Simulation summary

According to GAM, ZrAl₇ [Fm3̄m] has an atomic volume of 16.3 Å3/atom.
According to HSE06+D3(BJ), TlIn3H4O4 [P1] (remark: without LO-TO splitting) has a maximum zone-center phonon frequency (no LO-TO splitting) of 4241 cm^-1.